First-principles data

1. SiH₃F* dissociation to SiH₂F* and H* on NiSi(010) with mixed Ni/Si termination (indexed with b < a < c): harmonic transition-state theory on optB88-vdW//rev-vdW-DF2 (remark: the same calculation in rev-vdW-DF2 missed its lab check on barriers; the barrier may be too low, as DFT didn't follow the whole path) log10 of the forward rate constant in s⁻¹ (200 °C) 12.0, log10 of the forward rate constant in s⁻¹ (300 °C) 12.2, log10 of the forward rate constant in s⁻¹ (400 °C) 12.4, log10 of the reaction probability per collision from the gas (300 °C) 0.0
2. AlHI_ads → AlH_ads + I_ads on aluminum-terminated Ni₂Al₃(101̄1): harmonic transition-state theory on rev-vdW-DF2 (remark: this method missed its lab check on barriers; the saddle has no imaginary mode on a rigid slab) log10 of the forward rate constant in s⁻¹ (200 °C) 10.5, log10 of the forward rate constant in s⁻¹ (300 °C) 10.8, log10 of the forward rate constant in s⁻¹ (400 °C) 11.0, log10 of the backward rate constant in s⁻¹ (300 °C, per site at unit coverages) 6.4
3. bond scission of adsorbed CH₂CHCH that gives CHCHCH* and H* on rhodium (100): harmonic transition-state theory on optB88-vdW//rev-vdW-DF2 (remark: the same calculation in rev-vdW-DF2 missed its lab check on barriers) log10 of the forward rate constant in s⁻¹ (200 °C) 10.8, log10 of the forward rate constant in s⁻¹ (300 °C) 11.2, log10 of the forward rate constant in s⁻¹ (400 °C) 11.5, log10 of the backward rate constant in s⁻¹ (300 °C, per site at unit coverages) 8.2
4. SiHCl₃* → SiCl₃* + H* on Si-terminated CoSi₂(111) with 4.0 Cp nm⁻² preadsorbed, 1.49 nm² cell: harmonic transition-state theory on r²SCAN+rVV10//rev-vdW-DF2 (remark: the same calculation in rev-vdW-DF2 missed its lab check on clean surfaces' barriers; the layer has a lower arrangement that the search missed; the barrier may be too low, as DFT didn't follow the whole path; may be too fast, as any rise to the separated fragments isn't counted) log10 of the forward rate constant in s⁻¹ (200 °C) -4.4, log10 of the forward rate constant in s⁻¹ (300 °C) -1.4, log10 of the forward rate constant in s⁻¹ (400 °C) 0.7, log10 of the reaction probability per collision from the gas (300 °C, if the layer doesn't block it) -13.7
5. reaction Al(C₂H₅)₃* → Al(C₂H₅)₂* + C₂H₅* on Al/Ir-terminated IrAl(110) precovered with 2.9 CH₂CHCH₂ per nm², 1.02 nm² cell: harmonic transition-state theory on r²SCAN+rVV10//rev-vdW-DF2 (remark: the same calculation in rev-vdW-DF2 missed its lab check on clean surfaces' barriers; an adsorbed state may be short-lived; it may split as it lands; the barrier may be too high, as the path starts above the reactants' lowest state; the layer rearranges into a higher form than its reference, and a lower one may exist; no saddle was found on the path; may be too fast, as any rise to the separated fragments isn't counted) log10 of the forward rate constant in s⁻¹ (200 °C) 2.8, log10 of the forward rate constant in s⁻¹ (300 °C) 4.5, log10 of the forward rate constant in s⁻¹ (400 °C) 5.6
6. H loss from Si₂H₆* to give SiH₃SiH₂* and H* on the Si-terminated (112) facet of tetragonal-phase MoSi₂ already carrying 5.6 I adatoms per nm², 1.24 nm² cell: harmonic transition-state theory on r²SCAN+rVV10//rev-vdW-DF2 (remark: the same calculation in rev-vdW-DF2 missed its lab check on clean surfaces' barriers; the surface itself rearranges; the barrier may be far too high, as the path may not begin at the reactant's lowest pose; the layer rearranges into a higher form than its reference, and a lower one may exist; the search may have missed a lower arrangement of the layer) log10 of the forward rate constant in s⁻¹ (200 °C) 4.1, log10 of the forward rate constant in s⁻¹ (300 °C) 5.3, log10 of the forward rate constant in s⁻¹ (400 °C) 6.1
7. the reaction HCl* → Cl* + H* on Al-terminated Al3Ta(110) precovered with 8.6 Cl per nm², 1.4 nm² cell: harmonic transition-state theory on rev-vdW-DF2 (remark: this method missed its lab check on clean surfaces' barriers; the surface itself rearranges; the layer has a lower arrangement that the search missed; may include a further rebuilding of the surface) log10 of the forward rate constant in s⁻¹ (200 °C) 5.0, log10 of the forward rate constant in s⁻¹ (300 °C) 6.2, log10 of the forward rate constant in s⁻¹ (400 °C) 7.0
8. reaction Co(acac)3* → Co(acac)2* + acac* on Co/Si-terminated CoSi(100) precovered with 14.1 Si per nm², 1.56 nm² cell, acac: acetylacetonate: harmonic transition-state theory on RPBE//rev-vdW-DF2 (remark: the surface itself rearranges; may be too fast, as any rise to the separated fragments isn't counted; the reactant is unbound in this method, so this means little) log10 of the forward rate constant in s⁻¹ (200 °C) 13.0, log10 of the forward rate constant in s⁻¹ (300 °C) 13.1, log10 of the forward rate constant in s⁻¹ (400 °C) 13.1
9. NiCl₂_ads → NiCl_ads + Cl_ads on aluminum-terminated NiAl(100): harmonic transition-state theory on RPBE//rev-vdW-DF2 (remark: it probably has a faster way to split) log10 of the forward rate constant in s⁻¹ (200 °C) 11.1, log10 of the forward rate constant in s⁻¹ (300 °C) 11.3, log10 of the forward rate constant in s⁻¹ (400 °C) 11.5, log10 of the backward rate constant in s⁻¹ (300 °C, per site at unit coverages) 9.4, log10 of the reaction probability per collision from the gas (300 °C) 0.0
10. surface reaction Al(C₂H₅)₃(a) → Al(C₂H₅)₂(a) + C₂H₅(a) on Al-terminated θ-CuAl₂(001) in the presence of preadsorbed I (6.2 atoms nm⁻²), 1.46 nm² cell: harmonic transition-state theory on r²SCAN+rVV10//rev-vdW-DF2 (remark: the same calculation in rev-vdW-DF2 missed its lab check on clean surfaces' barriers; may be too fast, as any rise to the separated fragments isn't counted) log10 of the forward rate constant in s⁻¹ (200 °C) -1.1, log10 of the forward rate constant in s⁻¹ (300 °C) 1.0, log10 of the forward rate constant in s⁻¹ (400 °C) 2.4, log10 of the reaction probability per collision from the gas (300 °C, if the layer doesn't block it) -11.1
11. the reaction MoCl4* → MoCl3* + Cl* on Mo(321) precovered with 7.2 CO per nm², 1.11 nm² cell: harmonic transition-state theory on rev-vdW-DF2 (remark: this method missed its lab check on clean surfaces' barriers; the layer rearranges into a higher form than its reference, and a lower one may exist; only an estimate, as no saddle converged; may be too fast, as any rise to the separated fragments isn't counted; further bonds break past the saddle) log10 of the forward rate constant in s⁻¹ (200 °C) 5.8, log10 of the forward rate constant in s⁻¹ (300 °C) 7.0, log10 of the forward rate constant in s⁻¹ (400 °C) 7.9, log10 of the reaction probability per collision from the gas (300 °C, if the layer doesn't block it) 0.0
12. reaction SiH₄* → SiH₃* + H* on Si-terminated NiSi₂(111) precovered with 1.7 PF₃ per nm², 1.15 nm² cell: harmonic transition-state theory on rev-vdW-DF2 (remark: this method missed its lab check on clean surfaces' barriers) log10 of the forward rate constant in s⁻¹ (200 °C) 4.4, log10 of the forward rate constant in s⁻¹ (300 °C) 5.6, log10 of the forward rate constant in s⁻¹ (400 °C) 6.5, log10 of the reaction probability per collision from the gas (300 °C, if the layer doesn't block it) -6.0
13. reaction Ni(CH₂CHCH₂)₂* → Ni(CH₂CHCH₂)(CH₂CCH₂)* + H* on Ni-terminated δ-Ni₂Si(100) (axes b < a < c) precovered with 4.8 I per nm², 1.05 nm² cell: harmonic transition-state theory on optB88-vdW//rev-vdW-DF2 (remark: the same calculation in rev-vdW-DF2 missed its lab check on clean surfaces' barriers; close to its periodic image, so may depend on the cell's size; the barrier may be too high, as the path starts above the reactants' lowest state; the layer rearranges into a higher form than its reference, and a lower one may exist; may be too fast, as any rise to the separated fragments isn't counted) log10 of the forward rate constant in s⁻¹ (200 °C) -4.9, log10 of the forward rate constant in s⁻¹ (300 °C) -1.9, log10 of the forward rate constant in s⁻¹ (400 °C) 0.3
14. scission of surface-bound CCHCC into surface-bound CHC and C2 on Ir(100): harmonic transition-state theory on r²SCAN+rVV10//rev-vdW-DF2 (remark: the same calculation in rev-vdW-DF2 missed its lab check on barriers) log10 of the forward rate constant in s⁻¹ (200 °C) -1.9, log10 of the forward rate constant in s⁻¹ (300 °C) 0.8, log10 of the forward rate constant in s⁻¹ (400 °C) 2.7, log10 of the backward rate constant in s⁻¹ (300 °C, per site at unit coverages) 0.9
15. Cl loss from adsorbed Al(CH₃)₂Cl to give Al(CH₃)₂* and Cl* on the Al/Rh termination of RhAl(110) after preadsorption of 11.9 F atoms nm⁻², 1.01 nm² cell: harmonic transition-state theory on optB88-vdW//rev-vdW-DF2 (remark: the same calculation in rev-vdW-DF2 missed its lab check on clean surfaces' barriers; the surface itself rearranges; the layer rearranges into a higher form than its reference, and a lower one may exist; an adsorbed state may be short-lived; it may split as it lands; the layer has a lower arrangement that the search missed; may include a further rebuilding of the surface; may be too fast, as any rise to the separated fragments isn't counted) log10 of the forward rate constant in s⁻¹ (200 °C) 13.0, log10 of the forward rate constant in s⁻¹ (300 °C) 13.1, log10 of the forward rate constant in s⁻¹ (400 °C) 13.1
16. reaction Hf(CH3O)(MeCp)(CH3)* → Hf(MeCp)(CH3)* + CH3O* on Hf/N-terminated HfN(100): harmonic transition-state theory on r²SCAN+rVV10//rev-vdW-DF2 (remark: the same calculation in rev-vdW-DF2 missed its lab check on barriers) log10 of the forward rate constant in s⁻¹ (200 °C) 0.9, log10 of the forward rate constant in s⁻¹ (300 °C) 3.0, log10 of the forward rate constant in s⁻¹ (400 °C) 4.4, log10 of the backward rate constant in s⁻¹ (300 °C, per site at unit coverages) 5.0
17. reaction Ru(dmbd)(CO)3* → Ru(CH3C(CH2)C(CH2)CH2)(CO)3* + H* on Ru(10-15) precovered with 5.9 O per nm², 1.69 nm² cell, dmbd: 2,3-dimethylbutadiene: harmonic transition-state theory on RPBE//rev-vdW-DF2 (remark: the barrier may be too high, as the path starts above the reactants' lowest state; the layer rearranges into a higher form than its reference, and a lower one may exist; the search may have missed a lower arrangement of the layer; may be too fast, as any rise to the separated fragments isn't counted) log10 of the forward rate constant in s⁻¹ (200 °C) -1.7, log10 of the forward rate constant in s⁻¹ (300 °C) 0.8, log10 of the forward rate constant in s⁻¹ (400 °C) 2.6, log10 of the reaction probability per collision from the gas (300 °C, if the layer doesn't block it) -18.7
18. reaction Mo(HN(CH3)2)(N(CH3)2)3N* → Mo(N(CH3)2)3N* + HN(CH3)2* on Mo/N-terminated β-Mo2N(001): harmonic transition-state theory on optB88-vdW//rev-vdW-DF2 (remark: the same calculation in rev-vdW-DF2 missed its lab check on barriers; only an estimate, as no saddle converged) log10 of the forward rate constant in s⁻¹ (200 °C) 5.2, log10 of the forward rate constant in s⁻¹ (300 °C) 6.8, log10 of the forward rate constant in s⁻¹ (400 °C) 8.0, log10 of the backward rate constant in s⁻¹ (300 °C, per site at unit coverages) -9.7
19. the reaction SiH3CH3* → SiH2CH3* + H* on Si-terminated IrSi(011) (axes b < a < c) precovered with 4.4 PF3 per nm², 1.57 nm² cell: harmonic transition-state theory on optB88-vdW//rev-vdW-DF2 (remark: the same calculation in rev-vdW-DF2 missed its lab check on clean surfaces' barriers) log10 of the forward rate constant in s⁻¹ (200 °C) 7.7, log10 of the forward rate constant in s⁻¹ (300 °C) 8.2, log10 of the forward rate constant in s⁻¹ (400 °C) 8.5, log10 of the backward rate constant in s⁻¹ (300 °C, per site at unit coverages) 7.1
20. AlHCl₂* → AlCl₂* + H* step on Al-terminated D0₂₃-ZrAl₃(110): harmonic transition-state theory on RPBE//rev-vdW-DF2 log10 of the forward rate constant in s⁻¹ (200 °C) 11.0, log10 of the forward rate constant in s⁻¹ (300 °C) 11.5, log10 of the forward rate constant in s⁻¹ (400 °C) 11.8, log10 of the backward rate constant in s⁻¹ (300 °C, per site at unit coverages) 11.7, log10 of the reaction probability per collision from the gas (300 °C) 0.0
21. reaction Hf(MeCp)2(CH3)* → Hf(MeCp)2* + CH3* on Si-terminated HfSi(210) (axes b < c < a): harmonic transition-state theory on RPBE//rev-vdW-DF2 log10 of the forward rate constant in s⁻¹ (200 °C) 2.1, log10 of the forward rate constant in s⁻¹ (300 °C) 3.9, log10 of the forward rate constant in s⁻¹ (400 °C) 5.1, log10 of the backward rate constant in s⁻¹ (300 °C, per site at unit coverages) 11.1
22. elementary step Al(CH₃CH(CH₂)CH₃)F* → CH₃CH(CH₂)CH₃* + AlF* over RuAl(110) (Al/Ru-terminated): harmonic transition-state theory on rev-vdW-DF2 (remark: this method missed its lab check on barriers) log10 of the forward rate constant in s⁻¹ (200 °C) 12.4, log10 of the forward rate constant in s⁻¹ (300 °C) 12.5, log10 of the forward rate constant in s⁻¹ (400 °C) 12.5, log10 of the backward rate constant in s⁻¹ (300 °C, per site at unit coverages) 8.4
23. elementary step Ta(CH₃)₂(NH)(ad) → Ta(CH₃)₂(ad) + NH(ad) on ε-TaN(101̄1) terminated by N atoms: harmonic transition-state theory on rev-vdW-DF2 (remark: this method missed its lab check on barriers; the saddle has no imaginary mode on a rigid slab) log10 of the forward rate constant in s⁻¹ (200 °C) 1.9, log10 of the forward rate constant in s⁻¹ (300 °C) 3.8, log10 of the forward rate constant in s⁻¹ (400 °C) 5.1, log10 of the backward rate constant in s⁻¹ (300 °C, per site at unit coverages) 8.0
24. scission of surface-bound NH₂NH into surface-bound NH₂ and NH on Ni(111): harmonic transition-state theory on optB88-vdW//rev-vdW-DF2 (remark: the same calculation in rev-vdW-DF2 missed its lab check on barriers) log10 of the forward rate constant in s⁻¹ (200 °C) 7.9, log10 of the forward rate constant in s⁻¹ (300 °C) 8.9, log10 of the forward rate constant in s⁻¹ (400 °C) 9.6, log10 of the backward rate constant in s⁻¹ (300 °C, per site at unit coverages) -3.6